orthorhombic BaBiCuTe₂Se (space group Cmc2₁, no. 36) was studied in HSE06, where its calculated lowest direct bandgap equals 1.439 eV. orthorhombic Mg₂CuGaSe₄ (space group Fmm2, no. 42) was studied in HSE06, where its unit cell dimension a equals 8.211 Å, its cell parameter along the b axis equals 8.213 Å, its cell length c equals 11.49 Å, its ρ_calc equals 4.265 g/cm^3 and its average nearest-neighbor distance ⟨dNN⟩ equals 2.467 Å. Within GGA-PBEsol, tetragonal CoPt₂Ni₉ (space group P4/mmm, no. 123) (+1.6% uniaxial strain along [100]) is found to have a mean density of states in a window of roughly ±0.4 eV centred on EF of 1.453 states/eV per atom, a spin polarization around the Fermi energy of -56.94 %, a maximum spin magnetic moment on a single atom of 1.796 Bohr magnetons, a ΔE vs. the undeformed cell of 1.513 meV atom⁻¹ and a σ_uniaxial (tensile > 0) of 2.852 GPa. C6H5ClN2 (space group P-1) (at 2 GPa) was studied in HSE06+BSE, where its binding energy of the lowest zero-momentum exciton equals 1.044 eV and its lowest bright exciton energy equals 2.576 eV. FeIr2Ge (space group Fm-3m) was studied in EV93, where its mean density of states in a window of roughly ±0.2 eV centred on EF equals 1.274 states/eV per atom, its average Fermi velocity equals 2.112 10⁵ m/s, its spin polarization around the Fermi energy equals -61.81 % and its maximum spin magnetic moment on a single atom equals 2.990 Bohr magnetons. Within rVV10, triclinic C₂₃H₁₂F₃NO₆Te₄ (space group P1̄, no. 2) is found to have a ρ_calc of 2.605 g/cm^3, an average nearest-neighbor distance ⟨dNN⟩ of 1.296 Å, a unit cell dimension a of 8.434 Å, a cell parameter along the b axis of 8.535 Å, a cell length c of 18.03 Å and a Te-site bond length averaged over the 2 nearest neighbours of 2.128 Å. B2Al3AsSb4 (space group Cm) was studied in r²SCAN, where its atomic volume equals 23.5 Å3/atom. tetragonal Sc₃VCo₄ (space group P4/mmm, no. 123) was studied in BEEF-vdW (remark: doubtful: it includes the strain energy of another functional's geometry), where its E_f equals -0.26 eV atom⁻¹. monoclinic Ba₂SiOSe₃ (space group P2₁/m, no. 11) was studied in GGA-PBEsol, where its conduction-band effective mass equals 0.70 m_e. rhombohedral Ta₂W₃ (space group R3̄m, no. 166) (-1.5% uniaxial strain along [0001]) was studied in vdW-DF-cx, where its calculated energy gap equals 0.00 eV. rhombohedral C₄Cl₃CoO₄Pb (space group R3, no. 146) (on the lattice of C4Cl3CoO4Sn) was studied in r2SCAN+D3(BJ) (remark: without LO-TO splitting), where its maximum zone-center phonon frequency (no LO-TO splitting) equals 2172 cm-1. hexagonal Au₂InGa₂ (space group P6₃/mmc, no. 194) (+3% uniaxial strain along [0001], other dimensions held) was studied in r²SCAN, where its mean density of states in a window of roughly ±0.2 eV centred on EF equals 0.316 states/eV per atom, its ΔE vs. the undeformed cell equals 8.844 meV atom⁻¹ and its σ_uniaxial (tensile > 0) equals 4.589 GPa.